DFT results

| Compound | Space group | Case | Method | Remark | Limiting band-offset barrier for carriers from InP at the most stable face (HSE06) [eV] |
|---|---|---|---|---|---|
| Zn2BaSi2O7 | Cmcm | (110) surface | band alignment (HSE06, as a correction to r2SCAN) | about 0.5 eV less on a face of like energy | 1.54 |
| ZrSi2O6 | C2/c | (110) surface | band alignment (HSE06, as a correction to r2SCAN) | about 1.3 eV less on a face of like energy | 2.64 |